{"compound": "monoclinic HfO2", "system": "nitrogen replacing oxygen paired with tin replacing hafnium", "method": "HSE06", "remark": "some electrons of N_O–Sn_Hf(-3) may be the host's own", "binding energy (positive if they attract) (Fermi level at the conduction band's bottom) [eV]": -0.68}